DFT results

| Crystal | Space group | System | Theory | Remark | Result |
|---|---|---|---|---|---|
| Ga₂AlLa₃Ca₃Si₃ | C2, monoclinic | - | WC | doubtful: it includes the strain energy of another functional's geometry | mixing energy relative to CaLaGaSi and CaLaAlSi in the Amm2 structure 0.924 meV per atom |
| Ag₃Ni₂ | R3̄m, rhombohedral | - | PBEsol+DMFT | - | largest long-lived d-shell local moment in the paramagnetic state 0.462 μ_B; largest instantaneous d-shell magnetic moment 1.017 μ_B; mass enhancement m*/m 3.004 |
| VIr5 | Cmmm | - | mBEEF | - | density of states N(E) averaged over approximately EF ± 0.4 eV 0.672 states/eV per atom |
| ordered Zr₀.₇₅Ti₀.₂₅N | Pmm2, orthorhombic | - | r²SCAN | - | heat of formation -1.84 eV/atom |
| CdLi₂I₄ | P4̄2m, tetragonal | - | r²SCAN | - | static dielectric constant 5.6 |
| KInS2 | R3m | - | PET-OMAD-S (machine-learned potential) | - | bulk elastic modulus 46 GPa |
| V₂TiBaO₈ | P3̄m1, trigonal | - | DSH | - | computed direct gap Eg,dir 5.174 eV |
| AlBN₂ | P3m1, trigonal | at 4 gigapascals | TM | - | computed electronic band gap 4.09 eV |
| TiRbFrCl₆ | F4̄3m, cubic | lattice fixed to that of FrCsTiCl₆ | DD-r²SCANH | - | computed direct gap Eg,dir 5.395 eV |
| CaGe₂O₅ | P1̄, triclinic | -2% isotropic strain within the (100) plane | PBEsol | - | lowest optical-branch frequency at the BZ center (negative for an imaginary mode) 103.3 cm⁻¹ |
| Ga₆NP₄As | R3, rhombohedral | - | r²SCAN | - | heat of formation -0.43 eV/atom |
| Ga2SiSe | I-42d | +0.5% biaxial strain in the (100) plane | r²SCAN | - | lowest optical-branch frequency at the BZ center (negative for an imaginary mode) 74.17 cm⁻¹; one-third of the trace of the high-frequency dielectric tensor 11.08; directionally averaged long-wavelength refractive index 3.329 |